Simulation summary

formula, space group, system, functional, remark, result
α-cristobalite SiO2(101) with 4.9 single silanols per nm², -, "reaction O-H* + LaCp3 → O-La(C5H5)2* + CpH (first ligand exchange), 1.63 nm² cell", r2SCAN+rVV10, "this method missed its lab check on barriers; the path ends above the lowest product, and the step's own rise may be far lower", overall ΔE‡ including the desorption step (greatest rise from any state to any that follows it) 1.32 eV
amorphous In-Ga oxide (In:Ga = 1:2), -, "H atom (of a hydroxyl; nearest O at 0.975 and 2.26 Å; its O has Ga at 1.88 Å (which has 4 O), In at 2.21 Å (5 O)) at interstitial H (charge -1; as a hydroxyl; nearest metals Ga at 2.4 Å, Ga at 2.5 Å, Ga at 2.8 Å, In at 2.9 Å and In at 3.2 Å)", HSE06 on r2SCAN geometries, "such values missed their lab check, which had only other elements; a learned potential made the glass; metals trap two of the electrons, and in HSE06 such forms are almost never as stable as charge +1; includes a lasting rearrangement of the glass", ²H C_Q 0.268 MHz; quadrupolar asymmetry parameter η_Q 0.07
amorphous Ga-Zn oxide (Ga:Zn = 2:1), -, O atom (of those within 4 Å) whose 1s level changes most at an O vacancy (charge +2), r2SCAN with a full core hole, such values missed their lab check; a learned potential made the glass; some sites include a lasting rearrangement of the glass, "site-to-site variation in the centroid shift of the oxygen K-edge absorption spectrum (1σ, 34 sites) 0.32 eV; shift in the centre of gravity of the O K-edge absorption with respect to the same atom in the absence of the defect, mean across the 14 sites with 2 Ga and 1 Zn bonded neighbours -0.07 eV; shift in the centre of gravity of the O K-edge absorption with respect to the same atom in the absence of the defect, mean across the 3 sites with 2 Ga and 2 Zn bonded neighbours -0.12 eV; mean O K-edge center-of-mass shift with respect to the defect-free structure at the same site, 9 sites bonded to 3 Ga -0.24 eV; shift in the centre of gravity of the O K-edge absorption with respect to the same atom in the absence of the defect, mean across the 3 sites with 3 Ga and 1 Zn bonded neighbours 0.06 eV; shift in the centre of gravity of the O K-edge absorption with respect to the same atom in the absence of the defect, mean across the 3 sites with 1 Ga and 3 Zn bonded neighbours -0.51 eV"
near-interface Zn_Al in an a-Al2O3/a-InGaZnO4 stack, -, "5.0 Å into the amorphous Al2O3 from interface 1, at a site bonded to 5 O", r²SCAN, one site in one model; shallow levels aren't counted, energetically favored charge state with the Fermi level at the top of the valence band of amorphous InGaZnO4 0.00 e; defect charge state with the Fermi level at the conduction band edge of amorphous InGaZnO4 -1 e
In-Zn-O in the amorphous phase (In:Zn at. ratio 2:1), -, "In atom (bonded to 5 O; to 6 O without the defect; 2.92 Å from the defect) at interstitial H (charge -1; as a hydroxyl; nearest metals Zn at 2.5 Å, In at 2.6 Å, In at 2.6 Å, Zn at 2.7 Å and In at 2.9 Å)", r²SCAN, "such values missed their lab check, which had only other elements; a learned potential made the glass; it may ionize in a larger cell; metals trap two of the electrons, and in HSE06 such forms are almost never as stable as charge +1; includes a lasting rearrangement of the glass", C_Q(¹¹⁵In) 271 MHz; quadrupolar asymmetry parameter η_Q 0.59
adsorbate-free InAs(110), -, "recoil ejection of In from the surface, kick along the outward normal to the In atom, which has 3 In-As bonds to the surface and lies 0.72 Å below the highest atom, 1.57 nm² cell at 0 K, one trajectory after a recoil of 6.49 eV", r2SCAN molecular dynamics, -, perpendicular kinetic energy E_⊥ of In at 16.28 fs 5.95 eV; perpendicular kinetic energy E_⊥ of In at 33.99 fs 4.90 eV; perpendicular kinetic energy E_⊥ of In at 50.29 fs 4.00 eV; perpendicular kinetic energy E_⊥ of In at 71.73 fs 3.55 eV; perpendicular kinetic energy E_⊥ of In at 94.18 fs 3.25 eV; perpendicular kinetic energy E_⊥ of In at 113.84 fs 2.89 eV
reaction Ru(CH2CHCH2)2(cod)* → Ru(CH2CHCH2)2* + cod* on Ru(0001) precovered with 10.1 H per nm², -, "1.59 nm² cell, cod: 1,5-cyclooctadiene", r2SCAN+rVV10//rev-vdW-DF2, the same calculation in rev-vdW-DF2 missed its lab check on clean surfaces' barriers; the search may have missed a lower arrangement of the layer; DFT didn't follow the whole path; the clean surface's value is doubtful; it binds differently on the clean surface, "change in transition-state energy from the clean surface, with both energies relative to the gas 0.38 eV"
Ca adatom on a free-standing InSe monolayer containing a single top-layer Se vacancy, -, -, HSE06+rVV10 on r2SCAN+rVV10 geometries, the same calculation in r2SCAN+rVV10 missed its lab check; a lower state that displaces an atom of the sheet isn't counted, "adsorption energy at the most stable site, relative to the isolated atom (positive = bound) 2.98 eV; most favorable site energy, adatom on the perfect sheet as reference -1.85 eV"
clean W(110), -, "surface W atom (bonded to 10 W, and to F and C of the adsorbate; 0.1 Å above the adsorbate-free surface's top heavy atom) beside reacted CF2 (split into CF (on W) and F (on W)), coverage 0.88 per nm²", r2SCAN+rVV10, other products may be lower, minimum bond distance r_min(W–W) 2.68 Å; maximum W–W bond length 3.23 Å; bond length between surface W and adsorbate F 2.34 Å; bond length between surface W and adsorbate C 2.45 Å
OsSi, No. 221, "suspended (100)-oriented film, 0.73 nm in thickness,, 5 atomic layers, both faces Si-terminated", RPBE on rescaled r2SCAN geometries, a lower magnetic state may have been missed; functionals differ widely on its moments, density of states at the Fermi level 0.763 states/(eV atom)
amorphous indium gallium zinc oxide with an atomic ratio of In:Ga:Zn = 4:1:1, -, hydroxyl's O at interstitial H (charge -1; with two electrons trapped on metals), r²SCAN, such values missed their lab check; a learned potential made the glass; some sites may ionize in a larger cell; some sites aren't minima in HSE06; most sites include a lasting rearrangement of the glass; most sites are probably less stable than at charge +1, "average absolute ¹⁷O quadrupole coupling constant C_Q for 30 sites 5.49 MHz; minimum magnitude of the ¹⁷O quadrupolar coupling constant C_Q over 30 sites 2.75 MHz; ¹⁷O NMR quadrupolar coupling magnitude abs(C_Q), highest of 30 sites 7.32 MHz; 1σ spread in the magnitude of C_Q(¹⁷O) across 30 sites 1.19 MHz; mean absolute value of C_Q(O-17) over the 7 sites bonded to 2 In 5.27 MHz; mean abs(C_Q) of ¹⁷O bonded to 2 In and 1 Zn (7 sites) 5.18 MHz"
cubic ZnS, -, interstitial nickel atom (Ni(i)), HSE06, a lower state may be missing; this method missed its lab check on levels, emission linewidth at room temperature for hole capture by the 0 charge state 0.39 eV
HCOOH* dissociation into HCOO* + H* on the Mo(321) surface at an acac coverage of 1.8 nm⁻², -, "1.67 nm² cell, acac: acetylacetonate", harmonic transition-state theory on RPBE//rev-vdW-DF2, the layer has a lower arrangement that the search missed; any barrier to entering the layer is left out, "log10 of the probability of reaction per impinging gas molecule at 300 °C, provided the layer does not block it -2.6"
α-GaN, -, "gallium-site rhodium (Rh(Ga)), charge +1, spin 1/2, about C1 symmetry, nucleus: Ga with 4 N at 1.93 to 1.99 Å, 3.24 Å from the atom with the most spin", HSE06, the isotropic part lacks core polarization, "A_iso(⁶⁹Ga) 28.4 MHz; b(⁶⁹Ga) (axial hf term, A∥ = a + 2b) 1.94 MHz"
aqueous cleavage of the Si-Si bond of SiH(OSiH3)(SiH3)-SiH3 (a cluster model of silicon's native oxide) by HF with H3O⁺, -, "3 further explicit waters, etchant at 1 mol/L, its parts already together, direct path with no adduct", PBE0-D3(BJ)/SMD//B3LYP-D4, this method missed its lab check; the change with temperature is unreliable, per-bond log10 TST rate (rate in s⁻¹) for 1 M preassociated etchant at T = 80 °C -8.0
Al(CH3CH(CH2)CH3)2Cp adsorbed on Al/Cu-terminated θ-CuAl2(101), -, -, rev-vdW-DF2, -, "shortest Al–Cu bond length between adsorbate and surface 2.56 Å; shortest aluminum-aluminum bond from adsorbate to surface 2.92 Å; shortest C–Al bond length between adsorbate and surface 2.25 Å; r_max(Al–C), adsorbate-internal bonds 2.35 Å; max. C-C bond length (adsorbate) 1.54 Å"
β-Ga2O3, C2/m, "Br on O's site, on the O site with 3 Ga neighbours at a mean 1.91 Å, net spin 1 μB at charge +2 and 0 μB at charge +1", HSE06, one charge is never the lowest (negative U), "generalized coordinate change ΔQ, charge states +2/+1 3.18 amu^½ Å; largest single-atom relaxation between charge states +2 and +1 0.20 Å"
intragranular diffusion of Co in bulk Cu, -, -, rev-vdW-DF2, the same calculation in r2SCAN missed its lab check, migration energy of the Co–vacancy pair on Cu sites 0.99 eV
In-Ga-O in the amorphous phase (In:Ga at. ratio 2:1), -, "Ga atom (neighbours O at 1.84, 1.89, 1.99, 2.02, 2.11 and 2.24 Å; nearest metal Ga at 2.90 Å; 2.59 Å from the defect) at interstitial H (charge +1; as a hydroxyl; nearest metals Ga at 2.6 Å, In at 2.7 Å, In at 2.8 Å, In at 2.8 Å and Ga at 3.1 Å)", LAK ΔSCF on r2SCAN geometries, "not checked against measurements; a learned potential made the glass; without the cell's charged background, about 0.2 eV higher per unit of positive charge", Ga 2p binding energy relative to the average for gallium in the defect-free film 0.20 eV
Al(CH3CH(CH2)CH3)2(dmap) adsorbed on Al/Cu-terminated η2-CuAl(001) (axes b < c < a), -, dmap: 1-dimethylamino-2-propoxide, optB88-vdW//rev-vdW-DF2, the same calculation in rev-vdW-DF2 missed its lab check on binding energies, harmonic Gibbs free energy of adsorption at 10 Pa and 200 °C -0.95 eV; harmonic Gibbs free energy of adsorption at 10 Pa and 300 °C -0.63 eV; harmonic Gibbs free energy of adsorption at 10 Pa and 400 °C -0.31 eV
a shorted capacitor of polar (Pca21) Hf0.5Zr0.5O2 (001) between Mo(110) electrodes, -, "8 cation planes thick, ordered alloy, bcc Mo strained to fit the film, abrupt single-domain model, polarization counted from cubic fluorite, with Pt in place of the metal of the electrode's first plane at its top interface", TASK on r2SCAN+rVV10 geometries, "not checked against measurements; an electrode reconstructed; such voltages were far off in lab checks, mostly with the wrong sign", "built-in potential difference at zero D field (electron SBH, top minus bottom) 1.06 V"
h-BN, No. 194, "pair made of boron-site magnesium and an interstitial hydrogen atom (Mg(B)–H(i)), at the measured lattice, charge -1, spin 1/2, about Cs symmetry", DD-PBE0 on HSE06 geometries, this charge is never the stable one, total spin population on the B atoms 0.60 electrons; total spin population on the H atoms 0.00 electrons; total spin population on the Mg atoms 0.18 electrons; total spin population on the N atoms 0.21 electrons
o-HfO2, No. 29, "oxygen-site carbon (C(O)), on the O site with 4 Hf neighbours at a mean 2.18 Å, net spin 1 μB at charge +5 and 0 μB at charge +4", HISS, it has rearranged away from the named sites; one charge is never the lowest (negative U); an unsure charge correction; a lower structure may be missing; such values missed their lab check, emission bandwidth at 0 K for electron capture by a center of charge +5 0.68 eV
tetragonal SrTiO3, I4/mcm, "Re on Ti's site, net spin 2 μB at charge +1 and 3 μB at charge 0", DD-r2SCAN, "the carrier changes its orbital on the way; depends on the cell's size; may include a distortion of the host itself; from an extrapolated curve; such barriers missed their lab check, and real ones can be far lower", "classical thermal barrier for hole capture from the 1D configuration-coordinate model, starting charge state 0 0.80 eV"